Simulation summary

Formula; System; Functional; Remark; Result
the Σ25 (710)[001] symmetric tilt grain boundary in bcc Mo; -; RPBE; the same calculation in r2SCAN missed its lab check; grain boundary energy 1.595 J m-2
Si3N4 in non-crystalline form; reaction Si-N + H2S → Si-SH + H-N of one molecule with one Si-N bond, at one 1.65 Å bond picked as typical, with the attacked Si bonded to 4 N, and the leaving N to 2 Si at an angle of 129° to the bond, in the product; r2SCAN+rVV10; "a learned potential made the glass; other bonds change too; the attacked bond doesn't fully break"; "r(Si_attacked–N_leaving) 1.73 Å; d(Si–S) between the attacked atom and the S from the molecule 2.19 Å; separation of the migrating hydrogen from the molecule-derived sulfur 2.36 Å; distance between the leaving N and the transferred H 1.01 Å"